Simulation summary

Q: What does ωB97M-V//ωB97X-D3(BJ) give for gaseous Nb(NtBu) (name: (tert-butylimido)niobium)?
A: The niobium 5s content of the orbital vacated by vertical electron removal is 77 %, the niobium 4d content of the orbital vacated by vertical electron removal is 18 % and the RMS radius of the vertically ionized orbital is 2.0 Å.